Relaxed structures from a DFT study of Ni(CH3N(CH2)CH2CH2N(CH3)CH3) adsorbed on Al-terminated Ni2Al3(10-11)

They can include metastable forms and reference structures, such as a clean host or a free molecule. Learned potentials proposed many of the starting structures, and made any amorphous part.

A slab (Al60C6H15N2Ni31), relaxed in rev-vdW-DF2 with the first 50 atoms held:
114
Lattice="11.7163 0 0 -5.5533 10.3166 0 0 0 27.5" pbc="T T F"
Al 5.361 1.13 6
Al 1.908 3.193 6
Al -1.546 5.256 6
Al 6.716 7.32 6
Al 3.262 9.383 6
Al 2.685 0.572 6.108
Al 8.154 1.882 6.054
Al -0.769 2.635 6.108
Al 4.7 3.946 6.054
Al 7.493 4.698 6.108
Al 1.246 6.009 6.054
Al 4.039 6.762 6.108
Al -2.208 8.072 6.054
Al 0.585 8.825 6.108
Al 6.055 10.136 6.054
Ni 9.837 0.777 7.418
Ni 6.383 2.841 7.418
Ni 2.929 4.904 7.418
Ni -0.524 6.967 7.418
Ni -3.978 9.031 7.418
Ni 7.162 0.221 7.528
Ni 3.708 2.284 7.528
Ni 0.254 4.348 7.528
Ni -3.2 6.411 7.528
Ni 5.063 8.474 7.528
Al 2.598 0.427 8.839
Al -0.856 2.49 8.839
Al 7.407 4.553 8.839
Al 3.953 6.617 8.839
Al 0.499 8.68 8.839
Al 5.391 1.179 8.892
Al 8.184 1.932 8.946
Al 1.937 3.243 8.892
Al 4.73 3.995 8.946
Al -1.517 5.306 8.892
Al 1.276 6.059 8.946
Al 6.746 7.369 8.892
Al -2.178 8.122 8.946
Al 3.292 9.433 8.892
Al 6.085 10.185 8.946
Ni 7.074 0.074 10.257
Ni 3.62 2.138 10.257
Ni 0.166 4.201 10.257
Ni -3.287 6.264 10.257
Ni 4.975 8.328 10.257
Ni 0.945 1.582 10.366
Ni 9.207 3.645 10.366
Ni 5.753 5.708 10.366
Ni 2.299 7.771 10.366
Ni -1.155 9.835 10.366
Al 8.1 1.794 11.631
Al 4.639 3.871 11.645
Al -2.244 7.986 11.637
Al 6.002 10.048 11.629
Al 2.607 0.439 11.694
Al -0.832 2.531 11.732
Al 7.413 4.571 11.705
Al 1.177 5.896 11.711
Al 3.96 6.621 11.698
Al 0.503 8.692 11.703
Al 5.413 1.221 11.774
Al 1.972 3.271 11.793
Al -1.505 5.352 11.79
Al 6.77 7.409 11.773
Al 3.311 9.463 11.767
Ni 9.866 0.831 13.247
Ni 0.825 1.394 13.165
Ni 9.096 3.453 13.161
Ni 5.663 5.519 13.203
Ni 2.199 7.6 13.165
Ni -1.277 9.671 13.187
Ni 6.411 2.945 13.274
Ni 2.939 5.024 13.28
Ni -0.424 7.037 13.289
Ni -3.902 9.108 13.261
Al 2.712 0.721 14.427
Al 7.971 1.615 14.398
Al 4.456 3.671 14.401
Al 4.111 6.845 14.427
Al -2.339 7.744 14.382
Al 0.607 8.912 14.442
Al 5.895 9.834 14.388
Al 5.329 1.132 14.483
Al -0.822 2.551 14.519
Al 1.724 3.293 14.499
Al 7.605 4.775 14.458
Al -1.39 5.151 14.489
Al 6.744 7.289 14.48
Al 3.234 9.359 14.477
Al 1.237 5.995 14.809
Ni 0.012 4.031 16.109
C 1.612 6.282 16.799
H -0.859 7.005 16.878
H 0.806 1.101 17.028
H 2.558 5.752 17.003
H 10.163 1.317 17.138
H 1.711 7.299 17.229
N 0.509 5.527 17.479
H 1.876 2.265 17.828
H 9.409 2.785 17.816
C -0.585 6.46 17.792
C 0.897 1.772 17.894
C 10.23 2.066 17.94
N -0.19 2.771 17.854
H -1.478 5.929 18.148
H 1.927 4.365 18.487
H -0.256 7.193 18.556
C 0.938 4.8 18.692
H 0.844 1.175 18.826
H 10.126 1.549 18.915
C -0.065 3.705 19.004
H -1.057 4.144 19.186
H 1.048 5.488 19.555
H 0.221 3.153 19.921

A slab (Al60C6H15N2Ni31), relaxed in rev-vdW-DF2 with the first 50 atoms held:
114
Lattice="11.7163 0 0 -5.5533 10.3166 0 0 0 27.5" pbc="T T F"
Al 5.361 1.13 6
Al 1.908 3.193 6
Al -1.546 5.256 6
Al 6.716 7.32 6
Al 3.262 9.383 6
Al 2.685 0.572 6.108
Al 8.154 1.882 6.054
Al -0.769 2.635 6.108
Al 4.7 3.946 6.054
Al 7.493 4.698 6.108
Al 1.246 6.009 6.054
Al 4.039 6.762 6.108
Al -2.208 8.072 6.054
Al 0.585 8.825 6.108
Al 6.055 10.136 6.054
Ni 9.837 0.777 7.418
Ni 6.383 2.841 7.418
Ni 2.929 4.904 7.418
Ni -0.524 6.967 7.418
Ni -3.978 9.031 7.418
Ni 7.162 0.221 7.528
Ni 3.708 2.284 7.528
Ni 0.254 4.348 7.528
Ni -3.2 6.411 7.528
Ni 5.063 8.474 7.528
Al 2.598 0.427 8.839
Al -0.856 2.49 8.839
Al 7.407 4.553 8.839
Al 3.953 6.617 8.839
Al 0.499 8.68 8.839
Al 5.391 1.179 8.892
Al 8.184 1.932 8.946
Al 1.937 3.243 8.892
Al 4.73 3.995 8.946
Al -1.517 5.306 8.892
Al 1.276 6.059 8.946
Al 6.746 7.369 8.892
Al -2.178 8.122 8.946
Al 3.292 9.433 8.892
Al 6.085 10.185 8.946
Ni 7.074 0.074 10.257
Ni 3.62 2.138 10.257
Ni 0.166 4.201 10.257
Ni -3.287 6.264 10.257
Ni 4.975 8.328 10.257
Ni 0.945 1.582 10.366
Ni 9.207 3.645 10.366
Ni 5.753 5.708 10.366
Ni 2.299 7.771 10.366
Ni -1.155 9.835 10.366
Al 8.119 1.796 11.632
Al 4.646 3.859 11.627
Al 1.192 5.919 11.637
Al -2.266 7.997 11.647
Al 2.608 0.436 11.705
Al -0.85 2.503 11.703
Al 7.412 4.561 11.687
Al 3.98 6.666 11.742
Al 0.503 8.695 11.703
Al 5.986 10.026 11.709
Al 5.416 1.218 11.773
Al 1.956 3.272 11.767
Al -1.496 5.348 11.777
Al 6.783 7.401 11.779
Al 3.305 9.479 11.786
Ni 0.844 1.41 13.171
Ni 9.084 3.48 13.183
Ni 2.958 4.959 13.248
Ni 5.627 5.522 13.167
Ni 2.19 7.581 13.161
Ni -1.244 9.644 13.206
Ni 9.938 0.846 13.283
Ni 6.46 2.916 13.258
Ni -0.496 7.07 13.281
Ni -3.971 9.15 13.283
Al 2.752 0.65 14.442
Al 8.015 1.539 14.367
Al -0.751 2.719 14.441
Al 4.54 3.642 14.38
Al 7.528 4.857 14.403
Al 1.074 5.754 14.416
Al -2.456 7.79 14.403
Al 5.38 1.103 14.483
Al 1.877 3.172 14.476
Al -1.57 5.251 14.489
Al 6.514 7.422 14.467
Al 0.703 8.909 14.453
Al 3.434 9.27 14.48
Al 3.97 6.668 14.553
Al 6.049 10.127 14.804
Ni 4.85 8.177 16.106
H 9.482 0.966 16.718
C 0.178 0.02 16.826
H 5.126 5 16.998
H -4.5 9.71 17.07
H 0.385 1.035 17.231
H 6.743 5.723 17.208
N 5.14 9.758 17.517
C 9.684 0.494 17.69
C 5.747 5.619 17.662
H 3.218 6.071 17.785
N 5.132 6.947 17.817
H 8.745 0.07 18.076
H 7.002 7.793 18.203
H 10.054 1.276 18.384
C 3.785 6.78 18.404
H 3.24 7.733 18.408
H 5.84 5.111 18.643
C 6.01 7.772 18.682
C 5.458 9.175 18.838
H 3.852 6.387 19.438
H 4.537 9.15 19.44
H 6.184 9.814 19.379
H 6.125 7.298 19.679

A slab (Al60C6H15N2Ni31), relaxed in rev-vdW-DF2 with the first 50 atoms held:
114
Lattice="11.7163 0 0 -5.5533 10.3166 0 0 0 27.5" pbc="T T F"
Al 5.361 1.13 6
Al 1.908 3.193 6
Al -1.546 5.256 6
Al 6.716 7.32 6
Al 3.262 9.383 6
Al 2.685 0.572 6.108
Al 8.154 1.882 6.054
Al -0.769 2.635 6.108
Al 4.7 3.946 6.054
Al 7.493 4.698 6.108
Al 1.246 6.009 6.054
Al 4.039 6.762 6.108
Al -2.208 8.072 6.054
Al 0.585 8.825 6.108
Al 6.055 10.136 6.054
Ni 9.837 0.777 7.418
Ni 6.383 2.841 7.418
Ni 2.929 4.904 7.418
Ni -0.524 6.967 7.418
Ni -3.978 9.031 7.418
Ni 7.162 0.221 7.528
Ni 3.708 2.284 7.528
Ni 0.254 4.348 7.528
Ni -3.2 6.411 7.528
Ni 5.063 8.474 7.528
Al 2.598 0.427 8.839
Al -0.856 2.49 8.839
Al 7.407 4.553 8.839
Al 3.953 6.617 8.839
Al 0.499 8.68 8.839
Al 5.391 1.179 8.892
Al 8.184 1.932 8.946
Al 1.937 3.243 8.892
Al 4.73 3.995 8.946
Al -1.517 5.306 8.892
Al 1.276 6.059 8.946
Al 6.746 7.369 8.892
Al -2.178 8.122 8.946
Al 3.292 9.433 8.892
Al 6.085 10.185 8.946
Ni 7.074 0.074 10.257
Ni 3.62 2.138 10.257
Ni 0.166 4.201 10.257
Ni -3.287 6.264 10.257
Ni 4.975 8.328 10.257
Ni 0.945 1.582 10.366
Ni 9.207 3.645 10.366
Ni 5.753 5.708 10.366
Ni 2.299 7.771 10.366
Ni -1.155 9.835 10.366
Al 8.098 1.805 11.638
Al 4.655 3.85 11.633
Al 1.189 5.938 11.617
Al -2.261 8.003 11.637
Al 6.013 10.041 11.643
Al -0.835 2.515 11.722
Al 1.948 3.296 11.715
Al 7.436 4.582 11.735
Al 3.991 6.692 11.749
Al 0.508 8.701 11.702
Al 2.624 0.47 11.762
Al 5.418 1.201 11.805
Al -1.493 5.348 11.763
Al 6.772 7.399 11.793
Al 3.31 9.482 11.759
Ni 2.946 4.997 13.14
Ni 5.641 5.527 13.132
Ni 9.881 0.853 13.241
Ni 0.832 1.376 13.213
Ni 9.109 3.446 13.198
Ni -0.459 7.046 13.234
Ni 2.197 7.579 13.187
Ni -1.27 9.675 13.239
Ni 6.425 2.896 13.258
Ni -3.934 9.092 13.259
Al 7.964 1.546 14.394
Al 1.928 3.16 14.367
Al 4.514 3.739 14.39
Al 1.096 5.719 14.398
Al -2.378 7.752 14.384
Al 0.648 8.915 14.416
Al 5.9 9.879 14.429
Al -0.73 2.666 14.491
Al 7.548 4.698 14.513
Al -1.532 5.222 14.465
Al 6.654 7.297 14.53
Al 3.312 9.305 14.463
Al 2.627 0.526 14.631
Al 5.295 1.151 14.623
Al 3.962 6.682 14.625
Ni 5.648 5.384 15.691
C 3.255 0.451 16.583
N 4.629 1.086 16.746
H 3.822 3.013 16.685
H -2.185 9.695 16.817
H 6.543 2.854 16.933
H 0.011 9.56 17.18
H 2.575 0.873 17.344
C 4.456 2.425 17.373
C 5.483 0.247 17.618
N 5.671 4.654 17.572
H 6.498 0.665 17.682
C 5.769 3.16 17.656
H 7.785 4.808 17.673
H 3.57 4.816 17.883
H 6.902 6.301 18.08
C 6.903 5.209 18.19
H 3.881 2.288 18.31
C 4.506 5.149 18.346
H 4.52 6.245 18.335
H 5.04 0.169 18.628
H 6.126 2.902 18.673
H 6.944 4.942 19.265
H 4.556 4.788 19.393

A slab (Al60C6H15N2Ni31), relaxed in rev-vdW-DF2 with the first 50 atoms held:
114
Lattice="11.7163 0 0 -5.5533 10.3166 0 0 0 27.5" pbc="T T F"
Al 5.361 1.13 6
Al 1.908 3.193 6
Al -1.546 5.256 6
Al 6.716 7.32 6
Al 3.262 9.383 6
Al 2.685 0.572 6.108
Al 8.154 1.882 6.054
Al -0.769 2.635 6.108
Al 4.7 3.946 6.054
Al 7.493 4.698 6.108
Al 1.246 6.009 6.054
Al 4.039 6.762 6.108
Al -2.208 8.072 6.054
Al 0.585 8.825 6.108
Al 6.055 10.136 6.054
Ni 9.837 0.777 7.418
Ni 6.383 2.841 7.418
Ni 2.929 4.904 7.418
Ni -0.524 6.967 7.418
Ni -3.978 9.031 7.418
Ni 7.162 0.221 7.528
Ni 3.708 2.284 7.528
Ni 0.254 4.348 7.528
Ni -3.2 6.411 7.528
Ni 5.063 8.474 7.528
Al 2.598 0.427 8.839
Al -0.856 2.49 8.839
Al 7.407 4.553 8.839
Al 3.953 6.617 8.839
Al 0.499 8.68 8.839
Al 5.391 1.179 8.892
Al 8.184 1.932 8.946
Al 1.937 3.243 8.892
Al 4.73 3.995 8.946
Al -1.517 5.306 8.892
Al 1.276 6.059 8.946
Al 6.746 7.369 8.892
Al -2.178 8.122 8.946
Al 3.292 9.433 8.892
Al 6.085 10.185 8.946
Ni 7.074 0.074 10.257
Ni 3.62 2.138 10.257
Ni 0.166 4.201 10.257
Ni -3.287 6.264 10.257
Ni 4.975 8.328 10.257
Ni 0.945 1.582 10.366
Ni 9.207 3.645 10.366
Ni 5.753 5.708 10.366
Ni 2.299 7.771 10.366
Ni -1.155 9.835 10.366
Al 4.668 3.858 11.635
Al 1.203 5.911 11.645
Al -2.275 8 11.624
Al 6.004 10.07 11.632
Al 2.598 0.455 11.712
Al 8.094 1.774 11.706
Al 7.413 4.541 11.684
Al -1.502 5.368 11.701
Al 3.965 6.635 11.698
Al 0.522 8.727 11.721
Al 5.407 1.219 11.808
Al -0.823 2.543 11.769
Al 1.98 3.277 11.76
Al 6.76 7.407 11.788
Al 3.335 9.474 11.751
Ni 9.863 0.885 13.242
Ni 0.828 1.398 13.241
Ni 9.113 3.429 13.245
Ni 3.004 4.983 13.249
Ni 5.63 5.528 13.184
Ni -0.476 7.032 13.19
Ni 2.182 7.59 13.177
Ni -1.285 9.642 13.165
Ni 6.479 2.918 13.304
Ni -3.933 9.118 13.265
Al -1.454 5.198 14.337
Al 2.78 0.677 14.449
Al 1.863 3.205 14.444
Al 4.53 3.592 14.383
Al 7.569 4.84 14.359
Al 1.128 5.77 14.444
Al 4.076 6.878 14.432
Al -2.39 7.74 14.379
Al 3.132 9.458 14.414
Al 5.83 9.83 14.358
Al 5.5 1.026 14.527
Al 6.682 7.316 14.511
Al 0.502 8.743 14.514
Al -0.775 2.57 14.695
Al 8.118 1.773 14.786
Ni 1.512 10.225 15.957
H 9.065 4.377 16.48
C 10.48 2.224 16.67
H 10.806 1.189 16.865
N 9.007 2.309 16.943
H 3.194 7.967 17.217
C 8.659 3.711 17.251
H 7.566 3.834 17.296
H -0.702 2.871 17.394
H 1.48 7.586 17.538
H 4.045 10.041 17.588
N 2.01 9.617 17.823
C 2.342 8.175 17.879
C 8.772 0.061 18.232
C 8.629 1.574 18.191
H 9.101 4.015 18.221
H 7.594 1.862 18.432
H 0.038 9.21 18.431
H 6.078 0.579 18.669
C 0.87 9.858 18.735
H 2.601 7.883 18.916
H 9.267 1.988 18.996
H 3.475 10.087 19.274
H 1.153 9.627 19.781

A slab (Al60C6H15N2Ni31), relaxed in rev-vdW-DF2 with the first 50 atoms held:
114
Lattice="11.7163 0 0 -5.5533 10.3166 0 0 0 27.5" pbc="T T F"
Al 5.361 1.13 6
Al 1.908 3.193 6
Al -1.546 5.256 6
Al 6.716 7.32 6
Al 3.262 9.383 6
Al 2.685 0.572 6.108
Al 8.154 1.882 6.054
Al -0.769 2.635 6.108
Al 4.7 3.946 6.054
Al 7.493 4.698 6.108
Al 1.246 6.009 6.054
Al 4.039 6.762 6.108
Al -2.208 8.072 6.054
Al 0.585 8.825 6.108
Al 6.055 10.136 6.054
Ni 9.837 0.777 7.418
Ni 6.383 2.841 7.418
Ni 2.929 4.904 7.418
Ni -0.524 6.967 7.418
Ni -3.978 9.031 7.418
Ni 7.162 0.221 7.528
Ni 3.708 2.284 7.528
Ni 0.254 4.348 7.528
Ni -3.2 6.411 7.528
Ni 5.063 8.474 7.528
Al 2.598 0.427 8.839
Al -0.856 2.49 8.839
Al 7.407 4.553 8.839
Al 3.953 6.617 8.839
Al 0.499 8.68 8.839
Al 5.391 1.179 8.892
Al 8.184 1.932 8.946
Al 1.937 3.243 8.892
Al 4.73 3.995 8.946
Al -1.517 5.306 8.892
Al 1.276 6.059 8.946
Al 6.746 7.369 8.892
Al -2.178 8.122 8.946
Al 3.292 9.433 8.892
Al 6.085 10.185 8.946
Ni 7.074 0.074 10.257
Ni 3.62 2.138 10.257
Ni 0.166 4.201 10.257
Ni -3.287 6.264 10.257
Ni 4.975 8.328 10.257
Ni 0.945 1.582 10.366
Ni 9.207 3.645 10.366
Ni 5.753 5.708 10.366
Ni 2.299 7.771 10.366
Ni -1.155 9.835 10.366
Al 8.076 1.825 11.642
Al 1.22 5.933 11.621
Al -2.243 7.987 11.65
Al 6.002 10.052 11.638
Al 2.629 0.474 11.738
Al -0.843 2.506 11.695
Al 1.965 3.304 11.726
Al 4.658 3.838 11.694
Al 6.781 7.42 11.719
Al 0.523 8.71 11.723
Al 5.417 1.216 11.784
Al 7.425 4.608 11.77
Al -1.476 5.346 11.766
Al 3.975 6.652 11.753
Al 3.309 9.492 11.754
Ni 9.899 0.879 13.236
Ni 0.83 1.367 13.193
Ni 6.393 2.933 13.245
Ni 9.12 3.477 13.175
Ni 5.627 5.546 13.207
Ni 2.186 7.567 13.212
Ni -3.924 9.099 13.222
Ni -1.256 9.667 13.209
Ni 3.036 4.942 13.27
Ni -0.462 7.05 13.253
Al 1.054 5.614 14.327
Al 8.026 1.613 14.417
Al -0.656 2.772 14.424
Al 2.077 3.063 14.363
Al 6.761 7.268 14.378
Al -2.334 7.845 14.446
Al 3.255 9.364 14.435
Al 5.87 9.814 14.418
Al 5.217 1.19 14.512
Al -1.623 5.277 14.472
Al 0.633 8.908 14.48
Al 2.641 0.501 14.562
Al 7.47 4.651 14.612
Al 4.003 6.769 14.619
Al 4.657 3.964 14.838
Ni 6.518 2.735 15.758
C 4.139 6.321 16.609
H 2.173 4.661 16.765
N 4.275 4.838 16.885
H 5.053 6.817 16.97
H 3.307 6.722 17.216
C 2.991 4.34 17.424
H 2.972 3.242 17.464
H 6.26 5.096 17.495
H 7.632 0.637 17.64
N 6.772 2.571 17.721
H 8.881 2.672 17.683
H 5.859 0.659 17.775
H 8.084 4.242 17.896
C 5.342 4.657 17.916
C 6.783 1.141 18.118
H 4.738 2.583 18.194
C 8.044 3.183 18.176
C 5.609 3.227 18.379
H 2.816 4.761 18.433
H 5.048 5.27 18.789
H 6.868 1.052 19.22
H 8.144 3.082 19.275
H 5.787 3.228 19.475

A slab (Al60C6H15N2Ni31), relaxed in rev-vdW-DF2 with the first 50 atoms held:
114
Lattice="11.7163 0 0 -5.5533 10.3166 0 0 0 27.5" pbc="T T F"
Al 5.361 1.13 6
Al 1.908 3.193 6
Al -1.546 5.256 6
Al 6.716 7.32 6
Al 3.262 9.383 6
Al 2.685 0.572 6.108
Al 8.154 1.882 6.054
Al -0.769 2.635 6.108
Al 4.7 3.946 6.054
Al 7.493 4.698 6.108
Al 1.246 6.009 6.054
Al 4.039 6.762 6.108
Al -2.208 8.072 6.054
Al 0.585 8.825 6.108
Al 6.055 10.136 6.054
Ni 9.837 0.777 7.418
Ni 6.383 2.841 7.418
Ni 2.929 4.904 7.418
Ni -0.524 6.967 7.418
Ni -3.978 9.031 7.418
Ni 7.162 0.221 7.528
Ni 3.708 2.284 7.528
Ni 0.254 4.348 7.528
Ni -3.2 6.411 7.528
Ni 5.063 8.474 7.528
Al 2.598 0.427 8.839
Al -0.856 2.49 8.839
Al 7.407 4.553 8.839
Al 3.953 6.617 8.839
Al 0.499 8.68 8.839
Al 5.391 1.179 8.892
Al 8.184 1.932 8.946
Al 1.937 3.243 8.892
Al 4.73 3.995 8.946
Al -1.517 5.306 8.892
Al 1.276 6.059 8.946
Al 6.746 7.369 8.892
Al -2.178 8.122 8.946
Al 3.292 9.433 8.892
Al 6.085 10.185 8.946
Ni 7.074 0.074 10.257
Ni 3.62 2.138 10.257
Ni 0.166 4.201 10.257
Ni -3.287 6.264 10.257
Ni 4.975 8.328 10.257
Ni 0.945 1.582 10.366
Ni 9.207 3.645 10.366
Ni 5.753 5.708 10.366
Ni 2.299 7.771 10.366
Ni -1.155 9.835 10.366
Al 8.096 1.792 11.645
Al 4.646 3.871 11.636
Al 6.018 10.055 11.629
Al 2.62 0.452 11.713
Al -0.833 2.521 11.716
Al 7.434 4.605 11.746
Al -1.482 5.359 11.719
Al 1.191 5.914 11.681
Al 3.95 6.623 11.7
Al -2.258 7.987 11.655
Al 0.529 8.727 11.745
Al 3.337 9.471 11.743
Al 5.404 1.231 11.757
Al 1.965 3.284 11.783
Al 6.757 7.401 11.816
Ni 9.899 0.858 13.239
Ni 0.827 1.399 13.2
Ni 6.422 2.92 13.248
Ni 9.089 3.451 13.16
Ni 5.642 5.512 13.182
Ni -0.456 7.047 13.19
Ni 2.19 7.597 13.2
Ni -3.919 9.131 13.245
Ni -1.243 9.657 13.216
Ni 2.941 5.022 13.319
Al 5.402 1.085 14.449
Al 8.018 1.642 14.448
Al 4.49 3.637 14.391
Al -1.598 5.274 14.359
Al 4.145 6.887 14.405
Al 3.218 9.402 14.41
Al 5.877 9.792 14.388
Al 2.742 0.694 14.45
Al -0.779 2.683 14.483
Al 1.792 3.252 14.482
Al -2.311 7.88 14.46
Al 7.477 4.657 14.568
Al 1.096 5.913 14.638
Al 6.823 7.225 14.565
Al 0.588 8.786 14.633
Ni -3.123 6.239 15.939
C 0.312 8.023 16.515
H -0.627 5.079 16.647
H -0.789 7.993 16.591
N 0.836 6.613 16.675
H 2.785 7.406 16.887
C -0.087 5.661 17.415
H 2.617 5.692 17.381
C 2.132 6.679 17.392
H 0.677 8.64 17.356
H 9.572 3.889 17.656
H 7.867 4.302 17.943
H 0.558 4.941 17.939
N -2.533 5.961 17.935
C 8.899 4.537 18.234
C -1.129 6.267 18.358
H 7.224 6.566 18.443
H 1.981 7.01 18.436
H -1.031 7.359 18.407
H -3.27 7.864 18.492
C -3.458 6.807 18.721
H 9.038 4.337 19.317
H -0.994 5.882 19.388
H -3.322 6.636 19.808
